When Re diffusion in the Ir bulk is calculated with RPBE (remark: the same calculation in r2SCAN missed its lab check; not relaxed in its magnetic state), the diffusion activation energy Q, including any defect formation is 4.78 eV.
We ran DFT-PBEsol on W diffusion along the Σ3 (112)[1-10] symmetric tilt grain boundary in bcc Mo (remark: the same calculation in r2SCAN missed its lab check) and found that its activation enthalpy of diffusion in the [1-10] direction, including any defect formation enthalpy is 4.15 eV, its activation enthalpy of diffusion in the [11-1] direction, including any defect formation enthalpy is 3.92 eV, its activation energy difference relative to bulk diffusion, along the easiest direction is -0.55 eV and its activation energy in the easiest direction minus the bulk value, plus the segregation energy is -0.55 eV.